First-principles data

With r2SCAN, we obtain for the 197Au nuclear gamma resonance (NGR) spectrum of AuPd3Mn (C2/c, #15) an Au quadrupole splitting of -0.84 mm/s and a Vzz at the Au nucleus of -7.68 ×10²¹ V/m².
Calculations on the 197Au nuclear gamma resonance (NGR) spectrum of Zn2Au3Pd3 (P-62m, #189) with r2SCAN yield an Au quadrupole splitting of -0.72 mm/s, a Vzz at the Au nucleus of -6.82 ×10²¹ V/m² and a (Vxx − Vyy)/Vzz at the Au site of 0.06.
With r2SCAN+rVV10, we obtain for the 197Au nuclear gamma resonance (NGR) spectrum of Bi3Au2Ca3 (Cmcm, #63) an Au quadrupole splitting of 1.80 mm/s, a Vzz at the Au nucleus of 16.7 ×10²¹ V/m² and a (Vxx − Vyy)/Vzz at the Au site of 0.35.
With r2SCAN, we obtain for the 193Ir nuclear gamma resonance (NGR) spectrum of IrInCaO6 (P-31c, #163) an Ir quadrupole splitting of 1.70 mm/s, a Vzz at the Ir nucleus of 11.0 ×10²¹ V/m² and a (Vxx − Vyy)/Vzz at the Ir site of 0.00.
With r2SCAN, we obtain for the 197Au nuclear gamma resonance (NGR) spectrum of Sn3Au2Pt (R-3c, #167) an Au quadrupole splitting of -1.80 mm/s, a Vzz at the Au nucleus of -17.0 ×10²¹ V/m² and a (Vxx − Vyy)/Vzz at the Au site of 0.00.
With r2SCAN, we obtain for the 197Au nuclear gamma resonance (NGR) spectrum of ZnAu2Ag6 (C2/m, #12) an Au quadrupole splitting of -0.51 mm/s, a Vzz at the Au nucleus of -4.52 ×10²¹ V/m² and a (Vxx − Vyy)/Vzz at the Au site of 0.66.
Calculations on the 193Ir nuclear gamma resonance (NGR) spectrum of Ga4Ir2Ca3 (C2/m, #12) with r2SCAN yield an Ir quadrupole splitting of 2.52 mm/s, a Vzz at the Ir nucleus of 16.3 ×10²¹ V/m² and a (Vxx − Vyy)/Vzz at the Ir site of 0.05.
With r2SCAN, we obtain for the 193Ir Mössbauer spectrum of Rh2IrZn (P4/mmm) an Ir quadrupole splitting of -1.01 mm/s, a Vzz at the Ir nucleus of -6.54 ×10²¹ V/m² and a (Vxx − Vyy)/Vzz at the Ir site of 0.00.
Calculations on the 193Ir nuclear gamma resonance (NGR) spectrum of GaIrSc2 (P4/mmm, #123) with r2SCAN yield an Ir quadrupole splitting of -0.80 mm/s, a Vzz at the Ir nucleus of -5.18 ×10²¹ V/m² and a (Vxx − Vyy)/Vzz at the Ir site of 0.00.
Calculations on the 193Ir Mössbauer spectrum of La8Ir3PdTe4 (R-3m) with r2SCAN+rVV10 yield an Ir quadrupole splitting of -1.32 mm/s, a Vzz at the Ir nucleus of -8.46 ×10²¹ V/m² and a (Vxx − Vyy)/Vzz at the Ir site of 0.27.
Calculations on the 193Ir Mössbauer spectrum of GdIrGe (Pnma) with r2SCAN yield an Ir quadrupole splitting of 2.27 mm/s, a Vzz at the Ir nucleus of 13.3 ×10²¹ V/m² and a (Vxx − Vyy)/Vzz at the Ir site of 0.80.
With r2SCAN, we obtain for the 197Au Mössbauer spectrum of La3Au2Al4 (C2/m) an Au quadrupole splitting of 1.01 mm/s, a Vzz at the Au nucleus of 8.31 ×10²¹ V/m² and a (Vxx − Vyy)/Vzz at the Au site of 0.98.
With r2SCAN+rVV10, we obtain for the 197Au Mössbauer spectrum of AuRhTe4 (P2/m) an Au quadrupole splitting of 2.83 mm/s, a Vzz at the Au nucleus of 26.2 ×10²¹ V/m² and a (Vxx − Vyy)/Vzz at the Au site of 0.30.
With r2SCAN, we obtain for the 197Au nuclear gamma resonance (NGR) spectrum of InAuBa2 (P4/mmm, #123) an Au quadrupole splitting of -0.50 mm/s, a Vzz at the Au nucleus of -4.75 ×10²¹ V/m² and a (Vxx − Vyy)/Vzz at the Au site of 0.00.
With r2SCAN, we obtain for the 197Au nuclear gamma resonance (NGR) spectrum of Bi2In2Au2Rh (C2/m, #12) an Au quadrupole splitting of -2.42 mm/s, a Vzz at the Au nucleus of -22.2 ×10²¹ V/m² and a (Vxx − Vyy)/Vzz at the Au site of 0.43.
With r2SCAN, we obtain for the 197Au nuclear gamma resonance (NGR) spectrum of InAu2Lu2 (P4/mbm, #127) an Au quadrupole splitting of 2.02 mm/s, a Vzz at the Au nucleus of 16.6 ×10²¹ V/m² and a (Vxx − Vyy)/Vzz at the Au site of 0.98.
With r2SCAN, we obtain for the 193Ir nuclear gamma resonance (NGR) spectrum of CuIrTi6 (I4/mmm, #139) an Ir quadrupole splitting of -2.46 mm/s, a Vzz at the Ir nucleus of -15.9 ×10²¹ V/m² and a (Vxx − Vyy)/Vzz at the Ir site of 0.00.
Calculations on the 197Au nuclear gamma resonance (NGR) spectrum of AuAg2Sr5 (I4/mcm, #140) with r2SCAN yield an Au quadrupole splitting of -1.52 mm/s, a Vzz at the Au nucleus of -14.3 ×10²¹ V/m² and a (Vxx − Vyy)/Vzz at the Au site of 0.00.
Calculations on the 197Au nuclear gamma resonance (NGR) spectrum of AlAuSr (P63/mmc, #194) with r2SCAN yield an Au quadrupole splitting of 2.89 mm/s, a Vzz at the Au nucleus of 27.2 ×10²¹ V/m² and a (Vxx − Vyy)/Vzz at the Au site of 0.00.
With r2SCAN, we obtain for the 193Ir nuclear gamma resonance (NGR) spectrum of IrNi2La (R-3m, #166) an Ir quadrupole splitting of 2.64 mm/s, a Vzz at the Ir nucleus of 17.1 ×10²¹ V/m² and a (Vxx − Vyy)/Vzz at the Ir site of 0.00.
With r2SCAN, we obtain for the 197Au nuclear gamma resonance (NGR) spectrum of AuCuCa2As2 (P-6m2, #187) an Au quadrupole splitting of 5.31 mm/s, a Vzz at the Au nucleus of 50.1 ×10²¹ V/m² and a (Vxx − Vyy)/Vzz at the Au site of 0.00.
With r2SCAN, we obtain for the 197Au nuclear gamma resonance (NGR) spectrum of Sn2Au2Ba (I4/mmm, #139) an Au quadrupole splitting of -0.83 mm/s, a Vzz at the Au nucleus of -7.82 ×10²¹ V/m² and a (Vxx − Vyy)/Vzz at the Au site of 0.00.
Calculations on the 197Au nuclear gamma resonance (NGR) spectrum of InAu6Sr12 (Im-3, #204) with r2SCAN yield an Au quadrupole splitting of 1.93 mm/s, a Vzz at the Au nucleus of 17.9 ×10²¹ V/m² and a (Vxx − Vyy)/Vzz at the Au site of 0.28.
With r2SCAN+rVV10, we obtain for the 193Ir nuclear gamma resonance (NGR) spectrum of PtIrLa4Se2 (P2/m, #10) an Ir quadrupole splitting of -1.54 mm/s, a Vzz at the Ir nucleus of -9.53 ×10²¹ V/m² and a (Vxx − Vyy)/Vzz at the Ir site of 0.56.
With r2SCAN, we obtain for the 193Ir nuclear gamma resonance (NGR) spectrum of Ir3ScB3 (P63/m, #176) an Ir quadrupole splitting of 2.50 mm/s, a Vzz at the Ir nucleus of 16.1 ×10²¹ V/m² and a (Vxx − Vyy)/Vzz at the Ir site of 0.24.
With r2SCAN, we obtain for the 193Ir nuclear gamma resonance (NGR) spectrum of IrNa2O3 (C2/m, #12) an Ir quadrupole splitting of -1.61 mm/s, a Vzz at the Ir nucleus of -10.5 ×10²¹ V/m² and a (Vxx − Vyy)/Vzz at the Ir site of 0.09.
Calculations on the 197Au nuclear gamma resonance (NGR) spectrum of Bi2AuAs (R-3m, #166) with r2SCAN+rVV10 yield an Au quadrupole splitting of -0.55 mm/s, a Vzz at the Au nucleus of -5.15 ×10²¹ V/m² and a (Vxx − Vyy)/Vzz at the Au site of 0.00.
With r2SCAN+rVV10, we obtain for the 197Au nuclear gamma resonance (NGR) spectrum of Au3KS2 (P-3m1, #164) an Au quadrupole splitting of -4.43 mm/s, a Vzz at the Au nucleus of -41.6 ×10²¹ V/m² and a (Vxx − Vyy)/Vzz at the Au site of 0.14.
With r2SCAN, we obtain for the 197Au Mössbauer spectrum of La2PdAu (Amm2) an Au quadrupole splitting of 1.63 mm/s, a Vzz at the Au nucleus of 15.3 ×10²¹ V/m² and a (Vxx − Vyy)/Vzz at the Au site of 0.07.
Calculations on the 193Ir nuclear gamma resonance (NGR) spectrum of In2IrMgBa (P4/mmm, #123) with r2SCAN yield an Ir quadrupole splitting of 0.84 mm/s, a Vzz at the Ir nucleus of 5.43 ×10²¹ V/m² and a (Vxx − Vyy)/Vzz at the Ir site of 0.00.
Calculations on the 197Au nuclear gamma resonance (NGR) spectrum of Al4AuYSi2 (R-3m, #166) with r2SCAN yield an Au quadrupole splitting of 0.81 mm/s, a Vzz at the Au nucleus of 7.64 ×10²¹ V/m² and a (Vxx − Vyy)/Vzz at the Au site of 0.00.
Calculations on the 197Au nuclear gamma resonance (NGR) spectrum of GaZn12Au6 (R-3, #148) with r2SCAN yield an Au quadrupole splitting of 1.21 mm/s, a Vzz at the Au nucleus of 10.9 ×10²¹ V/m² and a (Vxx − Vyy)/Vzz at the Au site of 0.52.